rev-vdW-DF2 predicts that orthorhombic POCl$_{3}$ (Pmn2$_{1}$) (remark: without LO-TO splitting) has a top optical phonon of 1235 cm-1.

HISS gives tetragonal Ba$_{2}$PtHgN (P4/mmm) (remark: without LO-TO splitting) a top optical phonon of 782 cm-1.

MACE-MPA-0 (machine-learned potential) predicts that monoclinic RuAlO$_{4}$ (P2$_{1}$/c) (remark: without LO-TO splitting) has a top optical phonon of 641 cm-1.

PET-MAD-S 1.6 (machine-learned potential) predicts that Cd3Zn5S6Se2 (P3m1) (remark: without LO-TO splitting) has a top optical phonon of 339 cm-1.